DFT results

trigonal Ba2Mg3PbSb3 (P-3m1, No. 164) by r²SCAN => formation energy -0.91 eV/atom